Computed values

ZnSnSiO5 (Amm2), neutral Sn vacancy, 48-atom cell; DFT (PBEsol); largest local magnetic moment (spin contribution) 0.449 μB
F3InMn (Ama2), (100)-oriented surface, 4.1 Å film; r²SCAN+rVV10 (remark: not the ground state); largest local magnetic moment (spin contribution) 4.184 μB
NbO4V (C2/m), (001)-oriented surface, 18.7 Å film; r2SCAN meta-GGA; largest local magnetic moment (spin contribution) 1.553 μB
Sr3MnN3 (P63/m), (0001) surface, 5.2 Å film; HISS; largest local magnetic moment (spin contribution) 0.893 μB